formula, symmetry, case, functional, remark, result
(0 0 1)-oriented tetragonal Ni₂Nb surface, "I4/mmm, #139", 15.6 Å film, DFT-LDA, "doubtful: the average over energy may be far from the value at the Fermi level itself, and can even change the other way", density of states within about 0.2 eV of the Fermi energy 0.795 states/eV per atom
Mn2ZnO6, P-31m, "(10-10) surface, 12.4 Å film", GGA-PBEsol, -, total magnetic moment per atom 0.44 μB per atom